zinc-blende Si₀.₅Ge₀.₅ (space group F4̄3m), Ni substituting for Si (Ni_Si), alloy with ordered site occupancy, spin-only moment 2 μ_B at charge state 0, 1 μ_B at charge state -1; r²SCAN (remark: the same atoms are lower as another defect; the spin is unsure); mass-weighted structural difference ΔQ = (Σ mi ΔR_i²)^½ between charge states 0 and -1 2.72 amu^½ Å; largest single-atom relaxation between charge states 0 and -1 0.17 Å
wurtzite gallium nitride, K substituting for Ga (K_Ga), total spin moment of 1 μB in the +1 charge state and 2 μB in the 0 charge state; HISS (remark: the spin is unsure; may be a broken-symmetry spin state); mass-weighted structural difference ΔQ = (Σ mi ΔR_i²)^½ between charge states +1 and 0 2.05 amu^½ Å; largest single-atom relaxation between charge states +1 and 0 0.14 Å
alpha-quartz SiO2 (space group P3221), interstitial Au, net spin 0 μB at charge +1 and 1 μB at charge 0; HSE (remark: one charge is never the lowest (negative U)); mass-weighted structural difference ΔQ = (Σ mi ΔR_i²)^½ between charge states +1 and 0 7.57 amu^½ Å; largest single-atom relaxation between charge states +1 and 0 0.46 Å
interstitial H near the interface of SiO2 on Si0.75Ge0.25(110) strained to Si, 5.2 Å into the amorphous SiO2 from interface 2, bonded to 1 O at charge +1, bonded to 1 Si at charge -1; HSE (remark: one site in one model; one charge is only metastable; this method missed its lab check; includes rebonding); mass-weighted atomic displacement on charge capture or emission, ΔQ (+1/-1) 10.6 amu^½ Å
monoclinic IGZO (space group P2/m), P substituting for O (P_O), cation-ordered structure, O site coordinated by 3 In + 1 Zn (mean distance 2.12 Å), total magnetic moment 1 μB for q = +6 and 0 μB for q = +5; HSE (remark: it has rearranged away from the named sites; one charge is never the lowest (negative U); an unsure charge correction); mass-weighted structural difference ΔQ = (Σ mi ΔR_i²)^½ between charge states +6 and +5 4.36 amu^½ Å; largest single-atom relaxation between charge states +6 and +5 0.40 Å
4H-silicon carbide (space group P6₃mc), interstitial Ir (Irᵢ), total spin moment of 1 μB in the 0 charge state and 0 μB in the -1 charge state; r²SCAN; mass-weighted structural difference ΔQ = (Σ mi ΔR_i²)^½ between charge states 0 and -1 2.28 amu^½ Å; largest single-atom relaxation between charge states 0 and -1 0.16 Å
interstitial H atom in the vicinity of the a-Al₂O₃/a-SiO₂ interface, z = 3.5 Å into a-SiO₂ (z = 0 at interface 2), nearest bonded atoms 1 O at q = +1 and 2 Al at q = -1; HSE (remark: one site in one model; a metastable level; not converged with the cell's size; its depth differs with its charge; this method missed its lab check; includes rebonding); mass-weighted atomic displacement on charge capture or emission, ΔQ (+1/0) 11.7 amu^½ Å
baddeleyite-type hafnium oxide, Ru substituting for Hf (Ru_Hf), total spin moment of 1 μB in the -1 charge state and 0 μB in the -2 charge state; DD-r2SCAN; mass-weighted structural difference ΔQ = (Σ mi ΔR_i²)^½ between charge states -1 and -2 1.94 amu^½ Å; largest single-atom relaxation between charge states -1 and -2 0.14 Å
β-silicon nitride, Si-on-N antisite defect (Si_N), N site, CN = 3 (Si), d_avg = 1.73 Å, M = 1 μB (q = +2), 0 μB (q = +1); HISS; mass-weighted structural difference ΔQ = (Σ mi ΔR_i²)^½ between charge states +2 and +1 1.20 amu^½ Å; largest single-atom relaxation between charge states +2 and +1 0.12 Å
β-Ga2O3 (space group C2/m), Tc on Ga's site, on the Ga site with 6 O neighbours at a mean 2.00 Å, net spin 2 μB at charge +2 and 3 μB at charge +1; r²SCAN; mass-weighted structural difference ΔQ = (Σ mi ΔR_i²)^½ between charge states +2 and +1 1.55 amu^½ Å; largest single-atom relaxation between charge states +2 and +1 0.10 Å
vacant O site near the interface of SiO₂ on Si₃N₄, d = 2.6 Å from interface 2 into a-SiO₂, local coordination 2 × Si; HSE (remark: one site in one model; not converged with the cell's size; this method missed its lab check; includes rebonding); mass-weighted atomic displacement on charge capture or emission, ΔQ (+2/0) 12.6 amu^½ Å
interstitial H atom in the vicinity of the a-HfO₂/a-InGa₃Zn₂O₈ interface, z = 1.9 Å into a-InGa₃Zn₂O₈ (z = 0 at interface 2), nearest bonded atoms 1 O at q = +1 and 1 In at q = -1; HSE (remark: one site in one model; one charge is only metastable; the glass itself may hold the carrier; includes a wider rearrangement of the stack; this method missed its lab check; includes rebonding); mass-weighted atomic displacement on charge capture or emission, ΔQ (+1/-1) 24.5 amu^½ Å
oxygen vacancy near the a-Hf₀.₅Zr₀.₅O₂/a-SiO₂ interface, d = 3.1 Å from interface 1 into a-SiO₂, local coordination 2 × Si; HSE (remark: one site in one model; not converged with the cell's size; this method missed its lab check; includes rebonding); mass-weighted atomic displacement on charge capture or emission, ΔQ (+2/0) 17.3 amu^½ Å
diamond cubic silicon, complex of a substitutional Se atom and interstitial O (Se_Si–Oᵢ), total spin moment of 1 μB in the +1 charge state and 0 μB in the 0 charge state; HSE; mass-weighted structural difference ΔQ = (Σ mi ΔR_i²)^½ between charge states +1 and 0 0.48 amu^½ Å; largest single-atom relaxation between charge states +1 and 0 0.03 Å